Simulation summary

compound	symmetry	functional	result
Co1 Sc6 Zn3	P21/m, #11	DFT-r2SCAN	principal component of the electric field gradient at the cobalt site -2.75 ×10²¹ V/m²; ηQ(Co) 0.47; magnitude of CQ(Co) 28.0 MHz; highest zero-field quadrupole resonance frequency of the Co nuclei 5.86 MHz
ZrV4Mn5	P4/mmm	DFT-r2SCAN	bare intraband plasma frequency ħω_p 3.93 eV; minimum unscreened plasma energy over polarizations 1.58 eV; ħω of the lowest plasmon 15.47 eV; percentage of solar radiation absorbed by an opaque slab 45 %; T_vis of a 10 nm film 25 %; hyperbolic bandwidth 0.00 eV